Compound & Symmetry & Case & Method & Valence band maximum below the vacuum level [eV] \\
\hline
(11-20)-oriented InScO3 surface & R3c, rhombohedral & 8.1 Å thick & HSE03 & 7.35 \\